Calculated properties

At the r2SCAN meta-GGA level, Al₅Rh (space group Pmma) shows an average volume per atom of 16.4 Å3/atom.
At the r2SCAN meta-GGA level, InNb₆V (space group Pm3̄) shows an average volume per atom of 18.0 Å3/atom.
At the r2SCAN meta-GGA level, Ga₆SnZn₂ (space group C2/m) shows an average volume per atom of 18.6 Å3/atom.
At the r2SCAN+rVV10 level, Cl₈H₂RbTc (space group P1̄) shows an average volume per atom of 24.8 Å3/atom.
According to r2SCAN meta-GGA, CrMn₂NZn (space group P4/mmm) has an average volume per atom of 12.3 Å3/atom.
According to r2SCAN meta-GGA, Gd₃Ge₃Ru₂ (space group Cmcm) has an average volume per atom of 20.5 Å3/atom.
At the r2SCAN meta-GGA level, Zn2OF2 (space group Ibam) shows an average volume per atom of 11.8 Å3/atom.
At the r2SCAN+rVV10 level, C₈H₅F₃OS (space group P2₁/c) shows an average volume per atom of 11.2 Å3/atom.
According to r2SCAN meta-GGA, BaC₈ (space group Fddd) has an average volume per atom of 12.3 Å3/atom.
At the r2SCAN meta-GGA level, Hf3ZrN2 (space group P-3m1) shows an average volume per atom of 15.7 Å3/atom.
At the r2SCAN meta-GGA level, Cd₃O₆U (space group R3̄) shows an average volume per atom of 14.5 Å3/atom.
According to r2SCAN+rVV10, Np₃Rb₃S₈U (space group R3̄m) has an average volume per atom of 30.2 Å3/atom.
At the r2SCAN meta-GGA level, C₃Sc₂Sn₃Ti₄ (space group C2/c) shows an average volume per atom of 15.9 Å3/atom.
According to r2SCAN meta-GGA, Cm(HF)(BF₄)₂F (space group P2₁/m) has an average volume per atom of 12.0 Å3/atom.
According to r2SCAN+U, Ba₂CaNpO₆ (space group P2₁/c) has an average volume per atom of 16.2 Å3/atom.
According to r2SCAN+rVV10, BiCCa₂La (space group P4/mmm) has an average volume per atom of 26.1 Å3/atom.
According to r2SCAN meta-GGA, As₃GeLa₂Ni₄ (space group P4̄m2) has an average volume per atom of 17.0 Å3/atom.
According to r2SCAN meta-GGA, GaIn₃Rh₃ (space group R3̄m) has an average volume per atom of 17.6 Å3/atom.
At the r2SCAN meta-GGA level, NaTl-type CdLi shows an average volume per atom of 18.6 Å3/atom.
According to r2SCAN meta-GGA, CNiPtSc₂ (space group P4/mmm) has an average volume per atom of 14.9 Å3/atom.
At the r2SCAN meta-GGA level, CoIn₃Ti₄ (space group P4/mmm) shows an average volume per atom of 17.6 Å3/atom.
According to r2SCAN+rVV10, C₂₀H₂₆Cl₄F₂N₈P₄ (space group P1̄) has an average volume per atom of 10.3 Å3/atom.
According to r2SCAN meta-GGA, Al₃AmO₇Yb (space group Cmm2) has an average volume per atom of 12.8 Å3/atom.
At the r2SCAN+U level, Pb2NiNpO8 (space group Cmmm) shows an average volume per atom of 13.4 Å3/atom.